DFT results

Formula & Space group & Theory & Remark & Result \\
\hline
I41md NbAs(001) on P63/mmc BaNiO3(11-20) & - & r2SCAN+rVV10 with HSE06 band edges & this method failed a lab check: a barrier's change between two metals on one substrate & Schottky barrier to the conduction band 0.384 eV; Schottky barrier to the valence band 2.81 eV \\
chalcopyrite silver aluminum telluride (110) with an orthorhombic Ag$_{3}$Sn (001) overlayer & - & r2SCAN+rVV10 & this method failed a lab check: work of separation & ideal work of separation (W$_{sep}$) 0.663 J/m² \\
trigonal lanthanum oxide (01$\bar{1}$1) with a face-centered cubic palladium (110) overlayer & - & r2SCAN+rVV10 & - & shortest interatomic distance across the interface 2.04 Å; interface dipole (ID) 1.34 eV \\
trigonal GST (0001) with a tetragonal germanium dioxide (100) overlayer & - & r2SCAN+rVV10 & - & ideal work of separation (W$_{sep}$) 0.269 J/m²; shortest interatomic distance across the interface 3.10 Å; interface dipole (ID) 1.04 eV \\
RuSi$_{3}$/a-HfSiO$_{4}$ gate stack & - & r²SCAN & a learned potential made the glass & vacuum work function of the separated metal slab 4.71 eV; unrelaxed W$_{ad}$ 0.875 J/m² \\
CaIn$_{2}$P$_{2}$ & P6$_{3}$/mmc, No. 194 & HSE06 & - & HSE06 minimum same-k energy spacing from the lowest conduction band to the next near the conduction band minimum (up to 5 eV) 0.08 eV \\
trigonal lanthanum oxide (0001) with a hexagonal molybdenum ditelluride (0001) overlayer & - & r2SCAN+rVV10 & - & ideal work of separation (W$_{sep}$) 0.372 J/m²; shortest interatomic distance across the interface 3.33 Å; interface dipole (ID) 0.0193 eV \\
alpha-aluminium oxide & - & an optimally tuned hybrid (PBE-based) & - & computed band gap indirectness (E$_{dir}$ − E$_{g}$) from the optimally tuned hybrid 0.00 eV; tuned short-range Hartree–Fock exchange fraction 35.5 %; ⟨r²⟩ − ⟨r⟩² of the Wannier function used for tuning 0.83 Å² \\